First-principles data

Calculations on a freestanding (0001) thin film (t = 1.51 nm) of Os [P6₃/mmc] (7-layer slab) with PBEsol on rescaled r2SCAN geometries (remark: not checked against measurements) yield an energy ΔE above the bulk crystalline phase (T = 0 K) of 0.389 eV atom⁻¹ and an excess energy per unit nominal surface area at 0 K of 3.37 J m-2.
Calculations on an unsupported nanowire of diameter 1.33 nm with its axis along [111], made of RuAl [Pm3̄m] (modeled as a periodic Al₂₇Ru₂₇ cell of 54 atoms) with PBEsol on rescaled r2SCAN geometries (remark: not checked against measurements) yield an energy ΔE above the bulk crystalline phase (T = 0 K) of 0.682 eV atom⁻¹ and an excess energy per unit nominal surface area at 0 K of 2.75 J m-2.
Calculations on a freestanding (110) thin film (t = 1.41 nm) of Nb [Im3̄m] (6-layer slab) with RPBE on rescaled r2SCAN geometries (remark: not checked against measurements) yield an energy ΔE above the bulk crystalline phase (T = 0 K) of 0.316 eV atom⁻¹ and an excess energy per unit nominal surface area at 0 K of 1.92 J m-2.
Calculations on a freestanding (111) thin film (t = 1.08 nm) of RhSi [P2₁3] (thickness: 16 atomic layers, surfaces: nonequivalent, top termination: Rh, cut 0.81 Å above the next Si layer) with RPBE on rescaled r2SCAN geometries (remark: not checked against measurements) yield an energy ΔE above the bulk crystalline phase (T = 0 K) of 0.250 eV atom⁻¹ and an excess energy per unit nominal surface area at 0 K of 1.65 J m-2.
With RPBE on rescaled r2SCAN geometries, we obtain for a free-standing 0.57 nm diameter [111] nanowire of Ir [Fm-3m] (12 atoms per repeat) (remark: not checked against measurements) an energy ΔE above the bulk crystalline phase (T = 0 K) of 1.731 eV atom⁻¹ and an excess energy per unit nominal surface area at 0 K of 2.73 J m-2.
Calculations on a freestanding (101̄0) thin film (t = 0.76 nm) of WC [P6̄m2] (6-atomic-layer slab, asymmetrically terminated, topmost layer C) with PBEsol on rescaled r2SCAN geometries (remark: not checked against measurements) yield an energy ΔE above the bulk crystalline phase (T = 0 K) of 0.688 eV atom⁻¹ and an excess energy per unit nominal surface area at 0 K of 4.03 J m-2.
With RPBE on rescaled r2SCAN geometries, we obtain for an unsupported nanowire of diameter 0.57 nm with its axis along [010], made of TiSi₂ [Fddd] (a shortest and c longest, Ti₅Si₁₀ per period, 15 atoms in total) (remark: not checked against measurements; partly reconstructed from the ideal cut) an energy ΔE above the bulk crystalline phase (T = 0 K) of 0.960 eV atom⁻¹ and an excess energy per unit nominal surface area at 0 K of 1.54 J m-2.
Calculations on an unsupported nanowire of diameter 1.51 nm with its axis along [100], made of Al [Fm3̄m] (45 atoms per unit cell) with PBEsol on rescaled r2SCAN geometries (remark: not checked against measurements) yield an energy ΔE above the bulk crystalline phase (T = 0 K) of 0.319 eV atom⁻¹ and an excess energy per unit nominal surface area at 0 K of 1.20 J m-2.
With RPBE on rescaled r2SCAN geometries, we obtain for an unsupported nanowire of diameter 0.95 nm with its axis along [001], made of TiAl [P4/mmm] (indices of the four-atom cell, 18 atoms per repeat, as Al9Ti9) (remark: not checked against measurements) an energy ΔE above the bulk crystalline phase (T = 0 K) of 0.772 eV atom⁻¹ and an excess energy per unit nominal surface area at 0 K of 1.79 J m-2.
Calculations on a freestanding (100) thin film (t = 1.11 nm) of IrSi [Pnma] (12-atomic-layer slab, Si-terminated on both sides, unrelaxed spacing of 1.00 Å to the subsurface Ir layer) with RPBE on rescaled r2SCAN geometries (remark: not checked against measurements) yield an energy ΔE above the bulk crystalline phase (T = 0 K) of 0.376 eV atom⁻¹ and an excess energy per unit nominal surface area at 0 K of 2.32 J m-2.
With DFT (r2SCAN), we obtain for a freestanding (001) thin film (t = 1.71 nm) of TaP [I4₁md] (12-atomic-layer slab, asymmetrically terminated, topmost layer Ta) (remark: not checked against measurements; magnetic here, unlike the bulk, perhaps spuriously) an energy ΔE above the bulk crystalline phase (T = 0 K) of 0.298 eV atom⁻¹ and an excess energy per unit nominal surface area at 0 K of 2.59 J m-2.
Calculations on an unsupported nanowire of diameter 0.59 nm with its axis along [111], made of PtAl [P2₁3] (modeled as a periodic Al₈Pt₈ cell of 16 atoms) with RPBE on rescaled r2SCAN geometries (remark: not checked against measurements; partly reconstructed from the ideal cut) yield an energy ΔE above the bulk crystalline phase (T = 0 K) of 0.935 eV atom⁻¹ and an excess energy per unit nominal surface area at 0 K of 1.49 J m-2.
With PBEsol on rescaled r2SCAN geometries, we obtain for a free-standing 1.08 nm thick (010) film of PtSi [Pnma] (6 atomic layers) (remark: not checked against measurements) an energy ΔE above the bulk crystalline phase (T = 0 K) of 0.292 eV atom⁻¹ and an excess energy per unit nominal surface area at 0 K of 1.70 J m-2.
Calculations on a free-standing 0.46 nm thick (111) film of Mo [Im-3m] (5 atomic layers) with RPBE on rescaled r2SCAN geometries (remark: not checked against measurements) yield an energy ΔE above the bulk crystalline phase (T = 0 K) of 1.209 eV atom⁻¹ and an excess energy per unit nominal surface area at 0 K of 2.78 J m-2.
Calculations on an unsupported nanowire of diameter 1.35 nm with its axis along [100], made of CuAl₂ [I4/mcm] (modeled as a periodic Al₄₀Cu₂₀ cell of 60 atoms) with PBEsol on rescaled r2SCAN geometries (remark: not checked against measurements; partly reconstructed from the ideal cut) yield an energy ΔE above the bulk crystalline phase (T = 0 K) of 0.417 eV atom⁻¹ and an excess energy per unit nominal surface area at 0 K of 1.57 J m-2.
Calculations on a freestanding (110) thin film (t = 4.99 nm) of CoAl [Pm3̄m] (25-layer slab) with RPBE on rescaled PBEsol geometries (remark: not checked against measurements) yield an energy ΔE above the bulk crystalline phase (T = 0 K) of 0.057 eV atom⁻¹ and an excess energy per unit nominal surface area at 0 K of 1.96 J m-2.